Crystal, Space group, System, Functional, Remark, Result
gas-phase dissociation WO2(NMe2)2 → WO(NMe2)2 + O, -, -, ωB97M-V//ωB97X-D3(BJ), not checked against measurements, ΔE_diss(0 K) 7.03 eV
"initially bare Si0.5Ge0.5(100), with buckled dimers (p(2×2)), after adsorbing 4.9 Br per nm²", -, "removal of one surface atom as SiBr(g), surface area of 1.23 nm² per cell", RPBE//r2SCAN+rVV10, not checked against measurements; an upper bound; one random arrangement of the alloy, "minimum removal energy over the sites sampled, any ligands coming from the surface 3.56 eV"
ruthenium (0001) surface with a quarter monolayer of oxygen adsorbed at hcp sites in a (2×2) pattern, -, "reaction Pt(MeCp)Me3 → Pt(MeCp)Me2* + Me* (dissociative adsorption), A = 1.01 nm² per surface cell", r2SCAN+rVV10, this method missed its lab check on barriers; a higher saddle may lie on the way, "surface reaction barrier from the adsorbed reactant, E_act 0.54 eV; ETS relative to separated reactants -0.75 eV; Ea,rev 0.51 eV; overall activation energy, largest rise from any state to a later one 0.54 eV"
low quartz (SiO2), -, "interstitial N (N_i), M_tot = 1 μ_B at q = 0, M_tot = 0 μ_B at q = -1", DD-r2SCAN, -, "offset ΔQ of the potential energy curve minima for charge states 0 and -1 6.96 amu^½ Å; largest atom displacement on changing charge state, 0/-1 0.48 Å"
H/Ge(100)-(2×1) at 1 ML coverage (one H on each dimerized Ge), -, "band of the symmetric Hf-Cl stretch of Cl bonded to Hf (one mode per cell) at the reacting site after the step Ge-H* + HfCl4 → Ge-HfCl3* + HCl, in-plane cell area of 1.3 nm²", r2SCAN+rVV10, the product may have lower forms, mean length of the bonds involved in the stretch 2.305 Å; Cartesian force constant of the bonded pair projected onto the bond axis 16.0 eV/Å²
SiCl3I* → SiCl3* + I* on the Si-terminated CoSi2(111) surface, -, -, RPBE//rev-vdW-DF2, "the reactant is unbound in this method, so this means little", "forward barrier Ea,fwd, referenced to the adsorbed reactant 0.75 eV"
"amorphous multicomponent oxide with In, Ga and Zn cations in a mole ratio of 4:1:1", -, "O atom (neighbours Ga at 1.93 Å (which has 5 O), In at 2.12 Å (6 O), In at 2.27 Å (6 O), In at 2.58 Å (6 O); 2.44 Å from the defect) at interstitial H (charge -1; as H on metal; nearest metals In at 1.9 Å, In at 2.2 Å, In at 2.5 Å, In at 2.6 Å and Zn at 3.2 Å)", r2SCAN ΔSCF, "not checked against measurements; a learned potential made the glass; usually not the lowest form at this charge; includes a lasting rearrangement of the glass; without the cell's charged background, about 0.2 eV higher per unit of positive charge", oxygen 1s core-level binding energy minus its mean value in the film without defects -0.53 eV
AlH(CH3)2 + N2H4 → Al(NH2NH)(CH3)2 + H2 (gas-phase protonolysis), -, -, ωB97M-V//ωB97X-D3(BJ), -, Eckart tunnelling correction κ for the highest-energy TS at 100 °C 1.6; Eckart tunnelling correction κ for the highest-energy TS at 200 °C 1.4; Eckart tunnelling correction κ for the highest-energy TS at 300 °C 1.3; Eckart tunnelling correction κ for the highest-energy TS at 400 °C 1.2
amorphous In-Ga oxide (In:Ga = 3:1), -, "O atom (bonded to 3 In; to 4 In without the defect; 2.05 Å from the defect) at an O vacancy (charge 0; the missing O was bonded to 4 In; nearest metals In at 1.8 Å, In at 2.2 Å, In at 2.3 Å, In at 2.4 Å and Ga at 3.6 Å)", HSE06 on r2SCAN geometries, "such values missed their lab check; a learned potential made the glass; the sign means little, as η is near 1", ¹⁷O quadrupole coupling constant (C_Q) -4.16 MHz
gas-phase DEA channel Rh(CO)(PH3) + e⁻ → Rh(CO)⁻ + PH3, -, -, r2SCAN-D4//ωB97X-D3(BJ), not checked against measurements, 0 K thermochemical threshold energy 0.10 eV
dissociation of adsorbed CH2C(O)CHC(CH2)O into adsorbed CH2C(O)CHC(CH)O and H on Co(0001), -, -, r2SCAN+rVV10//rev-vdW-DF2, the same calculation in rev-vdW-DF2 missed its lab check, "forward barrier Ea,fwd, referenced to the adsorbed reactant 0.98 eV"
Si_3≡Si• centre near the interface of SiO2 on Si0.75Ge0.25(001) strained to Si, -, "0.8 Å into the Si0.75Ge0.25 from interface 2, total charge 0, reaction: Si-H + H′2 → Si-H′ + HH′", r2SCAN + harmonic transition-state theory, one path at one site in one model; only H's modes are counted; no tunnelling; the same calculation in HSE06 missed its lab check, "ratio of forward rate constants for H and D, kf(H)/kf(D), at 125 °C 2.5; ratio of forward rate constants for H and D, kf(H)/kf(D), at 400 °C 2.2; kinetic isotope effect on the reverse rate constant, kH/kD, at 125 °C 2.5; kinetic isotope effect on the reverse rate constant, kH/kD, at 400 °C 2.2"
gas-phase dissociation GaH3(OMe2) → GaH3 + Me2O, -, -, r2SCAN-D4//ωB97X-D3(BJ), not checked against measurements, ΔE_diss(0 K) 0.68 eV
bare Cu(111) slab, -, "reaction [C4H9S]* + HfCl4 → Cl* + [C4H9S]HfCl3 at a full inhibitor layer of butanethiol (bound by BuSH → C4H9S* + ½ H2; 6.1 per nm²), 1.48 nm² slab cell, gas phase at 10 Pa", transition-state theory on rev-vdW-DF2//r2SCAN+rVV10, "not checked against measurements; from a constrained structure, not a true saddle; the final products' energy is unknown; with estimated vibrations", "log₁₀ of the net reaction rate per surface site (s⁻¹) at 150 °C, side reactions ignored -43.1; log₁₀ of the net reaction rate per surface site (s⁻¹) at 250 °C, side reactions ignored -34.8; log₁₀ of the net reaction rate per surface site (s⁻¹) at 350 °C, side reactions ignored -29.2"
"native oxide of tungsten, modeled as amorphous WO3 with 4.1 OH per nm²", -, "reaction butanal → butanal* (bound by its C and its O), A = 1.46 nm² per cell", ωB97M-V//r2SCAN+rVV10, r2SCAN+rVV10 missed its lab check on barriers; a higher saddle may lie on the way; an unconfirmed saddle; one patch of a glass that a learned potential made, "ETS − EIS, with the adsorbed state as initial state (IS) 1.13 eV; ETS relative to the separated reactants 0.07 eV"
Rh(CH3NC(CH3)NCH2)(CO)2(ads) → Rh(CO)2(ads) + CH3NC(CH3)NCH2(ads) on Rh(111), -, -, harmonic transition-state theory on r2SCAN+rVV10//rev-vdW-DF2, the same calculation in rev-vdW-DF2 missed its lab check on barriers; a bond is so stretched that an adsorbate may be little more than its pieces; a ligand is bound by another atom than usual; the slab's lower magnetic state isn't used, log10 of the forward rate constant in s⁻¹ at 200 °C 8.8; log10 of the forward rate constant in s⁻¹ at 300 °C 9.9; log10 of the forward rate constant in s⁻¹ at 400 °C 10.6
antipolar orthorhombic (Pbca) Hf0.5Zr0.5O2 with Ti on 6.25% of the cation sites, -, "clamped to the polar phase's (001) plane at +3% biaxial strain, in its own lowest orientation, one quasi-random Hf15Zr15Ti2O64 cell", r2SCAN, not checked against measurements, calculated band-gap energy (counting any defect levels) 3.27 eV
the aqueous cleavage of the Si-O bond of Si(OH)2-O in the ring Si(OH)2O(SiH2O)3 (a cluster model of SiO2) by F⁻, -, "3 further explicit waters, etchant at 1 mol/L, associative path", ωB97M-V/SMD//B3LYP-D4, this method missed its lab check, "Gibbs free energy of activation ΔG‡ at 25 °C for the greatest climb from the reactants or any previously reached minimum 57.9 kJ/mol; log10(k_Eyring/s⁻¹) per bond at 25 °C with 1 mol/L etchant 2.7; log10 k_Eyring (second order, per bond, k in L mol⁻¹ s⁻¹, dilute limit, 25 °C) 2.7"
amorphous In-Zn-O with In:Zn = 1:3, -, "Zn atom (neighbours O at 2.00, 2.01, 2.05 and 2.08 Å; H at 1.68 Å; nearest metal Zn at 2.80 Å; 1.68 Å from the defect) at interstitial H (charge 0; as H on metal; nearest metals Zn at 1.7 Å, Zn at 2.0 Å, Zn at 2.2 Å, Zn at 2.7 Å and Zn at 2.8 Å)", HSE06 on r2SCAN geometries, a learned potential made the glass; the structure isn't a minimum in HSE06; the isotropic part lacks core polarization; this form is never the stable one in HSE06, isotropic part of the ⁶⁷Zn hyperfine interaction -3.3 MHz; smallest-magnitude principal component of the zinc-67 hyperfine interaction -6.9 MHz; ⁶⁷Zn hyperfine tensor eigenvalue of second-largest magnitude 15.5 MHz; largest-magnitude principal value of the ⁶⁷Zn hyperfine tensor -18.5 MHz
strontium–lead neutral-atom pair in isolation, -, "lowest-energy electronic solution found, vs. two non-interacting atoms", scalar-relativistic ωB97M-V, "not checked against measurements; lacks spin-orbit coupling, which matters here", interaction energy at a separation of 1.8 Å 14.69 eV; interaction energy at a separation of 2 Å 7.333 eV; interaction energy at a separation of 2.2 Å 3.729 eV; interaction energy at a separation of 2.4 Å 1.586 eV; interaction energy at a separation of 2.6 Å 0.170 eV; interaction energy at a separation of 2.8 Å -0.553 eV
"thermal ALD of TaSi2 on Si-terminated TaSi2(10-12) from TaI5, then Si2H6", -, "doses: 10 Pa for 2 s then 100 Pa for 10 s, with 5 s purges", a mean-field microkinetic model on optB88-vdW//rev-vdW-DF2 (worse than guessing on published processes), "this model missed its lab check; growth from the precursor alone may be false; saturation is unsure, as dense layers rebuild the surface; near this end, the outcome rests on a by-product's vapour pressure, which is very unsure", low-temperature edge of the ALD window for temperatures scanned from 50 to 400 °C 225 °C
amorphous Si3N4 with 4.3×10¹⁴ cm⁻² NH2 and 4.3×10¹⁴ cm⁻² NH, -, "reaction Ru(PhEt)(Et-chd) → Ru(PhEt)* + Et-chd (Ru(PhEt)(Et-chd) = (1-ethyl-1,4-cyclohexadiene)(ethylbenzene)ruthenium) at a full inhibitor layer of acetylacetone (enol) (bound by Hacac + NH2* → C5H7O2* + NH3; 3.4 per nm²), 1.16 nm² slab cell, gas phase at 10 Pa", transition-state theory on r2SCAN+rVV10, "not checked against measurements; crowded by its periodic images; from a constrained structure, not a true saddle; its edge-sharing tetrahedra may be unusually reactive; one patch of a glass that a learned potential made; the slab has a lower form; with estimated vibrations", "log10 of the frequency factor for reaction of the adsorbed molecule in s⁻¹ at 250 °C 16.0; log10 k_fwd (k_fwd in s⁻¹, adsorbed reactant) at 250 °C -38.3"
wurtzite ZnO, -, "N replacing O (NO), charge +1, spin 1, about C1 symmetry, nucleus: O with 4 Zn at 1.95 to 1.99 Å, 3.17 Å from the atom with the most spin", PBEsol on HSE06 geometries, this charge is never the stable one, "isotropic hyperfine interaction with the oxygen-17 nucleus -1.43 MHz; axial component of the ¹⁷O hyperfine tensor, (A∥ − A_iso)/2 -3.64 MHz; ¹⁷O CQ -0.73 MHz; net spin within the atom's Voronoi cell 0.043 electrons"
polar orthorhombic HfO2 with Ce substituting for 6.25% of the cations, -, "film orientation (001), +1% biaxial strain, Hf30Ce2O64 simulation cell, one quasi-random structure", r2SCAN+rVV10, -, "volume per cation site 34.07 Å³; d_polar, anion average, referenced to fluorite sites 0.271 Å; mean in-plane stress (tensile positive) 4.5 GPa"
the gas-phase dissociation SiOClBr → SiOCl + Br, -, -, r2SCAN-D4//ωB97X-D3(BJ), not checked against measurements, ΔE_diss(0 K) 3.56 eV
gaseous RhMe(CO)2, -, name: dicarbonyl(methyl)rhodium, ωB97M-V without VV10//ωB97X-D3(BJ), -, permanent electric dipole moment 1.86 D
the reaction cyclo[CH2CH2CH2CHCH]* → cyclo[CH2CH2CHCHCH]* + H* on Ni-terminated δ-Ni2Si(100) (axes b < a < c), -, -, harmonic transition-state theory on r2SCAN+rVV10//rev-vdW-DF2, the same calculation in rev-vdW-DF2 missed its lab check on barriers, log10 of the forward rate constant in s⁻¹ at 200 °C 5.6; log10 of the forward rate constant in s⁻¹ at 300 °C 7.0; log10 of the forward rate constant in s⁻¹ at 400 °C 7.9; log10 of the reverse reaction rate per site in s⁻¹ at unit coverages and 300 °C 9.3; log10 of the reactive sticking coefficient at 300 °C 0.0
I/γ-TiAl(110) (Al-terminated), -, in-plane cell area 1.37 nm², optB88-vdW//rev-vdW-DF2, not checked against measurements, "average formation energy per adsorbed species at 0.7 per square nanometre, relative to I2 in the gas phase -1.50 eV; average formation energy per adsorbed species at 2.2 per square nanometre, relative to I2 in the gas phase -1.51 eV; average formation energy per adsorbed species at 3.7 per square nanometre, relative to I2 in the gas phase -1.52 eV"
anatase-phase TiO2 in which 2 Sc and 2 Ta replace Ti atoms in a cell of 8 formula units, -, "lowest-energy arrangement identified, zero stress, space group P-1, ideal anatase setting with a ≤ b, monodomain, clamped (constant-strain) response at 0 K", r2SCAN+rVV10 with PBEsol's Born charges and ε∞, this method missed its lab check, average static permittivity ⟨εs⟩ 41.4; static dielectric constant along a 50.5; zero-frequency dielectric constant for E ∥ b 54.4; static dielectric constant along c 19.3
a-InGaZnO4 model prepared by cooling at 270 K/ps, -, "O atom (bonded to 3 In; 3.17 Å from the defect) at an O vacancy holding two H (charge 0; as two H on metals; the missing O was bonded to 2 In, 1 Ga and 1 Zn; nearest metals Ga at 1.8 Å, In at 2.2 Å, In at 2.3 Å, Zn at 2.3 Å and In at 3.6 Å)", r2SCAN, not checked against measurements; a learned potential made the glass; with the core hole its sign may differ, "initial-state O 1s core-level binding energy shift relative to the O average in the defect-free film -0.52 eV; O 1s BE shift (initial state only, same atom, defective minus pristine) 0.06 eV"
SrNiGe, #62, "at the r2SCAN equilibrium geometry, lattice constants ordered b < a < c", LAK + Boltzmann transport with a constant mean free path, not checked against measurements, "three-axis average of the transverse orbital MR at a field-mean free path product of 100 T nm 0.91 %; three-axis average of the transverse orbital MR at a field-mean free path product of 1000 T nm 40 %; longitudinal orbital magnetoresistance Δρ/ρ at Bℓ = 100 T nm, averaged over three axes 0.50 %; longitudinal orbital magnetoresistance Δρ/ρ at Bℓ = 1000 T nm, averaged over three axes 18 %"
organosilicate glass (SiCOH) with one methyl group to three Si (modelled as Si30C10O55H30), -, "reaction Si-O + NH3 → Si-NH2 + H-O of one molecule with one Si-O bond, at one 1.6 Å bond picked as typical, with the attacked Si bonded to 4 O, and the leaving O to 2 Si at an angle of 153° to the bond", r2SCAN+rVV10, not checked against measurements; the glass is a bond-switching model, initial-state energy (molecule next to the bond) referenced to the free gas and the bare glass 1.19 eV